Simulation summary

| compound | symmetry | system | theory | remark | result |
|---|---|---|---|---|---|
| a Ga dangling bond (backed by three N) with Si in place of the Ga near the interface of SiO2 on the polar faces of GaN | - | 0.7 Å into the GaN from interface 1, the Ga face, (0001), of GaN against SiO2 | HISS | one site in one model; shallow levels aren't counted | stable defect charge at E_F − E_V = 0, with E_V that of GaN 2 e; thermodynamically stable charge state at E_F = E_CBM in GaN 0.00 e |
| zinc-blende aluminum arsenide | No. 216 | boron interstitial defect (Bᵢ), dopant-favourable growth limit, μ_B − μ_B(elemental) = -0.05 eV | r²SCAN with HSE06 band edges | a lower state may be missing; not checked against measurements | formation energy (charge +2, Fermi level at VBM) 3.10 eV; formation energy (charge +1, Fermi level at VBM) 3.32 eV; formation energy (charge 0, Fermi level at VBM) 4.63 eV; formation energy (charge -1, Fermi level at VBM) 6.28 eV; defect formation energy with E_F halfway between the VBM and CBM 4.37 eV |
| amorphous InGaZnO₄ quenched at 270 K/ps | - | O atom (bonded to 2 In and 1 Ga; 3.38 Å from the defect) at an O vacancy holding one H (charge +1; as H on metal; the missing O was bonded to 1 In and 3 Zn; nearest metals Zn at 1.9 Å, Zn at 2.3 Å, In at 2.6 Å, Zn at 2.9 Å and Ga at 3.2 Å) | LAK on r²SCAN geometries | such values missed their lab check; a learned potential made the glass; includes a lasting rearrangement of the glass | ¹⁷O NMR quadrupolar coupling parameter C_Q 1.99 MHz |
| molybdenum | No. 229 | free-standing (110) nanofilm (thickness 1.34 nm), conduction along [001] at 300 K, 6 atomic planes thick | PBEsol on rescaled r²SCAN geometries | not checked against measurements | ballistic conductance per unit width 24.9 G₀/nm; ballistic conductance per unit cross-sectional area 1.45 ×10¹⁵ S/m²; per-area ballistic conductance ratio (G/A)/(G/A)_bulk 1.11; conductivity ratio σ/σ_bulk assuming equal, constant relaxation times 0.942 |
| first intermediate in the aqueous cleavage of the In-O bond of In(OH)2(H2O)-OIn(OH)2(H2O) (a cluster model of In2O3) by H2O2 (keeping its O-O bond) | - | 3 further explicit waters, etchant at 1 mol/L, a path on which the metal first binds the new group; at this point: with the bond whole and a new group other than water on the metal | B3LYP-D4/C-PCM | - | length of the In–O bond to the leaving group 2.168 Å |
| gas-phase reaction [ZrMe4]2 → 2 ZrMe4 | - | - | a collision-limit estimate on ωB97M(2)//PBE0-D3(BJ) | not checked against measurements; at the collision or kT/h limit | log₁₀ of the upper-bound high-pressure-limit rate coefficient in s⁻¹ at 200 °C 13.0 |
| gas-phase reaction CaCp2 + H2O → CaCp(OH) + CpH | - | - | transition-state theory on PBE0-D3(BJ) | not checked against measurements; the saddle lies below the separated products; the barrier from the reactants' complex may be much higher | log10 of the rate per molecule in s⁻¹ at a co-reactant partial pressure of 100 Pa and 200 °C 0.7; log10 of the rate per molecule in s⁻¹ at a co-reactant partial pressure of 100 Pa and 300 °C 1.5; log10 of the rate per molecule in s⁻¹ at a co-reactant partial pressure of 100 Pa and 400 °C 1.8 |
| the gas-phase dissociative ionization e⁻ + SnCl2(C2H4) → SnCl(C2H4) + Cl⁺ + 2 e⁻ | - | - | B2GP-PLYP-D3(BJ)//ωB97X-D3(BJ) | not checked against measurements | thermodynamic threshold (T = 0 K) 16.63 eV |